Calculated properties

crystal; theory; remark; formation energy relative to CH4(g), H2O(g) and H2(g) [eV]
Ru(0001) with adsorbed CH2C(CH2)CHO; RPBE//rev-vdW-DF2; the same calculation in rev-vdW-DF2 missed its lab check; 4.94